Computed values

- BaGe₂As₂ in P4₂mc, shear strain of +3% between the [001] and [100] directions: PET-OMAD-S (machine-learned potential) strain energy 2.036 meV atom⁻¹, shear stress 0.840 GPa
- TiTaNbMo₆ in P312, biaxial ε_∥ = +1.5%, (0001) plane: PBEsol computed band gap 0.00 eV